DFT results

Formula, Symmetry, Theory, Result
CuLiMnS2, P21/m, r²SCAN, maximum local moment m_max 3.97 μB; saturation magnetic polarisation Js 0.00 T; ferromagnetic stabilization energy relative to the lowest competing magnetic order -207 meV per magnetic atom
AuCsSb, Cmcm, HSEsol, net spin moment 0.00 Bohr magnetons per atom
AuBr4Tl, P21/c, r2SCAN+rVV10, mass per unit volume 6.41 g/cc; E_hull (compound itself excluded from the hull) -28 meV atom⁻¹; atomisation energy per atom 2.47 eV per atom
Ca2FePt7P3, I-4m2, r²SCAN, net spin moment 0.00 Bohr magnetons per atom
α-lanthanum sulfide, -, DD-r2SCANH with spin-orbit coupling, "DD-r²SCANH direct–fundamental gap difference Eg,dir − Eg 0.00 eV"
KCu2VS4, Ama2, GGA-PBE, net spin moment 0.00 Bohr magnetons per atom
Cl3INV, P-1, r2SCAN+rVV10, formation energy -0.85 eV per atom
Tl2MnCr2O6, C2/c, r2SCAN+rVV10, mass per unit volume 6.68 g/cc; E_hull (compound itself excluded from the hull) -7 meV atom⁻¹; atomisation energy per atom 4.88 eV per atom